Computed values

r²SCAN on r²SCAN+rVV10 geometries gives a freestanding (001)-oriented ZrO₂ thin film 6 cation layers thick, cut from the ferroelectric orthorhombic Pca2_1 phase (polar axis along c, 1×2 supercell (53 Å²) with 2 OH⁻ adsorbed on the positive surface and 2 H⁺ on the negative, 1 Ge substituting for Zr in the negative surface's outermost cation layer) (remark: not checked against measurements) a solution energy E_sol of Ge from rutile-type GeO₂, with release of monoclinic ZrO₂ of -0.600 eV per Ge.